First-principles data

When the (001) surface of SnTi₃O₈ in #3 (against: GaAs) is calculated with HSE06, as a correction to r2SCAN, the ionisation energy by HSE06 is 8.23 eV and the electron affinity by HSE06 is 4.22 eV. When the (10-14) surface of YCr(BO3)2 in R-3 is calculated with HSE06, as a correction to r2SCAN+U+rVV10, the ionisation energy by HSE06 is 7.24 eV and the electron affinity by HSE06 at the most stable face is 2.39 eV. Experiment gives Bi2O2Se (I4/mmm) an ionisation energy of 5.1 eV (n-type, valence band level). We ran HSE06, as a correction to r2SCAN+rVV10 on the (001) surface of Bi₂O₂Se in #139 (remark: about 1.2 eV less on a face of like energy) and found that its ionisation energy by HSE06 is 5.82 eV and its electron affinity by HSE06 is 4.72 eV. When the (0001) surface of InSiTe₃ in #148 is calculated with HSE06, as a correction to r2SCAN+rVV10, the ionisation energy by HSE06 is 5.49 eV and the electron affinity by HSE06 at the most stable face is 4.31 eV. We ran HSE06, as a correction to r2SCAN on the (011) surface of TeO₂ in #19 (against: SiC) and found that its ionisation energy by HSE06 is 6.86 eV and its electron affinity by HSE06 is 2.59 eV. We ran HSE06, as a correction to r2SCAN+rVV10 on the (0001) surface of ilmenite-type MnZnO₃ and found that its ionisation energy by HSE06 is 7.18 eV and its electron affinity by HSE06 is 3.80 eV. We ran HSE06, as a correction to r2SCAN+rVV10 on the (110) surface of Bi₃SbO₇ in #2 and found that its ionisation energy by HSE06 is 5.13 eV and its electron affinity by HSE06 is 1.55 eV. When the (111) surface of Zn₃P₂S₈ in #118 is calculated with HSE06, as a correction to r2SCAN+rVV10, the ionisation energy by HSE06 is 6.67 eV and the electron affinity by HSE06 at the most stable face is 3.27 eV. When the (001) surface of GaHg₂AgS₄ in #121 is calculated with HSE06, as a correction to r2SCAN+rVV10, the ionisation energy by HSE06 is 5.95 eV and the electron affinity by HSE06 is 4.73 eV. We ran HSE06, as a correction to r2SCAN+rVV10 on the (110) surface of ZnCd₃Te₄ in #121 and found that its ionisation energy by HSE06 is 5.69 eV and its electron affinity by HSE06 at the most stable face is 3.86 eV. Experiment gives Bi2Te3 (R-3m) an ionisation energy of 5.3 eV (photoemission threshold) and an electron affinity of 5.2 eV. When the (0001) surface of rhombohedral Bi2Te3 in R-3m is calculated with HSE06, as a correction to r2SCAN, the ionisation energy by HSE06 is 5.53 eV and the electron affinity by HSE06 is 4.49 eV. When the (310) surface of GaCdCuS₃ in #20 (against: water) is calculated with HSE06, as a correction to r2SCAN+rVV10, the ionisation energy by HSE06 is 5.96 eV and the electron affinity by HSE06 is 4.03 eV. We ran HSE06, as a correction to r2SCAN+rVV10 on the (010) surface of Ga₃SbTe₃ in #8 (remark: about 0.4 eV more on a face of like energy) and found that its ionisation energy by HSE06 is 4.86 eV and its electron affinity by HSE06 at the most stable face is 4.14 eV. We ran HSE06, as a correction to r2SCAN+rVV10 on the (100) surface of Pb₂TeO₅ in #15 and found that its ionisation energy by HSE06 is 6.02 eV and its electron affinity by HSE06 at the most stable face is 2.58 eV. When the (110) surface of InAs (F-43m) is measured, the ionisation energy is 5.31 eV (single crystal, (110) face, 2.5e+15 carriers per cm³, 300 K, photoelectric emission) and the electron affinity is 4.9 eV (single crystal, (110) face, photoelectric threshold minus gap). When the (110) surface of zinc-blende InAs in F-43m is calculated with HSE06, as a correction to r2SCAN+rVV10, the ionisation energy by HSE06 is 5.20 eV and the electron affinity by HSE06 is 4.77 eV. When the (010) surface of ScBiO₄ in #65 (against: water) is calculated with HSE06, as a correction to r2SCAN+rVV10, the ionisation energy by HSE06 is 8.61 eV and the electron affinity by HSE06 is 6.81 eV.